[RPBE at r²SCAN's lattice] aluminum nitride, B-S pair (B_{Al}–S_{N}), Cs geometry, charge q = -1: mean distance from B to 3 N neighbours (for the defect's B, 72-site cell, one k-point) = 1.673 Å